DFT results

When BeIF (P2_1/c, no. 14) is calculated with HSE06+D3, the theoretical band gap is 6.01 eV. When Ba2InNbO6 (Fm-3m) is calculated with r2SCAN, the energy given off on taking up CO2 is 1.49 eV per molecule and the mass that the first step takes up as CO2 is 5.7 %.